Ta6NbWC4N4 (Fmm2, #42) / N12 (remark: doubtful: it includes the strain energy of another functional's geometry) / formation energy referenced to the Pmm2 phases of Ta3NbC2N2 and Ta3WC2N2: -2.758 meV per atom